DFT results

CaRu₂As₂ [I4/mmm, tetragonal], (103) surface plane, Ru termination above As; r²SCAN; shift of the outer Ru atoms toward the vacuum, relative to the slab midplane: -0.26 angstrom
Zn₃TeSe₂ [Cc, monoclinic], (010) surface plane, ZnTeSe termination above Zn, from the bulk band edges; r2SCAN+rVV10; IP: 5.70 eV
hexagonal Mg₃BN₃, hydrogen interstitial; r2SCAN with HSE06 band edges; (+/-) thermodynamic transition level above the valence band edge: 2.15 eV; (+/-) thermodynamic transition level below the conduction band edge: 0.38 eV
BiMnO(PO₄) [P2₁/c, monoclinic], (10-1) surface plane, O termination above O, O and BiMn; r2SCAN+U; magnetic moment within the atomic spheres of the uppermost Mn atoms: 4.07 μB
Ir₂S₃ [Pbcn, orthorhombic], iridium interstitial, at the defect's most favorable μ limit; r2SCAN with HSE06 band edges; defect formation energy ΔH_D,q (q = +3, E_F = E_V): 3.82 eV; defect formation energy ΔH_D,q (q = +2, E_F = E_V): 4.04 eV; defect formation energy ΔH_D,q (q = +1, E_F = E_V): 4.52 eV; defect formation energy ΔH_D,q (q = 0, E_F = E_V): 5.20 eV; defect formation energy ΔH_D,q (q = -1, E_F = E_V): 6.43 eV
DyAu₃Al₇ [R-3c, rhombohedral], (01-12) surface plane, half a plane of Al termination above Au, Al and Dy and, on the other side, half a plane of Al termination above Al and AuAl; r²SCAN; γ_avg: 1.46 J/m^2; mean direction-averaged surface stress (tensile positive): 1.0 N/m
BaY2O4 [Fd-3m], (111) surface, ending in half a plane of Y over Ba; r²SCAN; shift of the outer Y atoms toward the vacuum, relative to the slab midplane: -0.30 angstrom
CsCl-type CsCl, cesium vacancy migration, -1 charge state; RPA+ on r2SCAN's orbitals (remark: not checked against measurements); barrier height for a single migration step of 4.14 Å (shortest jump length): 0.39 eV
La5Ir4Sn10 [P4/mbm], (100) surface, ending in half a plane of Sn over La; r²SCAN; E_vac − E_F: 3.76 eV
Han purple (BaCuSi₂O₆) [I4/mmm, tetragonal], (001) surface plane, half a plane of Ba termination above CuO₄; r²SCAN; energy of the lowest unoccupied surface state below the CBM: 0.15 eV; scalar surface stress ½ Tr f (positive if tensile): -0.7 N/m
C₁₄H₁₃N₅O₅ [P-1, triclinic], vacant oxygen site, lattice site 2i, frac. coords [0.38, 0.73, 0.93]; r2SCAN+rVV10 with HSE06 band edges (remark: Its formation energy is below zero at every Fermi level, so either the crystal takes up this defect in bulk, or a competing phase that would limit it isn't listed); ZPL position for electron capture by a center of charge +1: 2.36 eV; d_FC (electron capture, initial charge state +1): 0.45 eV; average vibrational quantum for electron capture by a centre of charge +1: 117 meV; classical CC-diagram barrier to nonradiative electron trapping by a defect of charge +1: 2.00 eV; luminescence band maximum for radiative capture of an electron by the defect with charge +1: 1.91 eV; emission linewidth at 300 K for electron capture by the +1 charge state: 0.55 eV
Gd₀.₇₅Y₀.₂₅AlO₃ [Pnma, orthorhombic], disordered solid solution; r²SCAN; formation energy from the elements: -3.59 eV atom⁻¹
BaTiOF₄ [Pbcm, orthorhombic], (110) surface plane, F termination above Ba; r²SCAN; calculated surface bandgap E_g: 3.78 eV
AuRhS₂ [R-3m, rhombohedral], (01-12) surface plane, S termination above AuRh; r²SCAN; surface formation energy: 0.64 J/m^2
rhombohedral SmOF, samarium interstitial; HSE06 (remark: 4f levels left out); (0/-) thermodynamic transition level above the valence band edge: 5.48 eV; (0/-) thermodynamic transition level below the conduction band edge: 0.76 eV
La₆P₅ [C2/m, monoclinic], (131) surface plane, La₆P₅ termination above La₆P₅; r2SCAN+rVV10; E_vac − E_F: 2.83 eV
Mg₃WN₄ [Pmn2₁, orthorhombic], cobalt-on-magnesium substitution, Wyckoff position 4b at (0.25, 0.33, 0.5); r2SCAN with HSE06 band edges; (-/2-) thermodynamic transition level above the valence band edge: 4.78 eV; (-/2-) thermodynamic transition level below the conduction band edge: 0.05 eV
BeCdSn2P4 [I-4], (121) surface, ending in half a plane of P over Sn, from the bulk band edges; HSE06; IP: 5.50 eV
Sr₃Ga₃SbSi₂O₁₄ [P321, trigonal], vacant gallium site, at the defect's most favorable μ limit; r2SCAN with HSE06 band edges; defect formation energy ΔH_D,q (q = -3, E_F = E_V): 13.31 eV
alpha-quartz SiO₂, sodium interstitial; r²SCAN (remark: the host may rearrange around Na_i(-1)); (+/-) thermodynamic transition level above the valence band edge: 5.89 eV
CuZn3O(PO4)2 [C2/m], (11-1) surface, ending in O over O (out of ZnO), Zn (out of ZnO) and P; r²SCAN; shift of the outer O atoms toward the vacuum, relative to the slab midplane: 0.02 angstrom
tetradymite-type Sb2Te2Se [R-3m], N on Se's site, in the growth that favours it most; r2SCAN+rVV10 with HSE06 band edges; defect formation energy ΔH_D,q (q = 0, E_F = E_V): 2.89 eV; defect formation energy ΔH_D,q (q = -1, E_F = E_V): 2.89 eV
Nb₂Pd₃Se₈ [Pbam, orthorhombic], vacant niobium site; r2SCAN with HSE06 band edges; emission FWHM at 300 K for hole capture in charge state 0: 0.19 eV
KGdS₂ [R-3m, rhombohedral], (0001) surface plane, half a plane of K termination above S; r2SCAN+rVV10; magnetic moment within the atomic spheres of the uppermost Gd atoms: 6.96 μB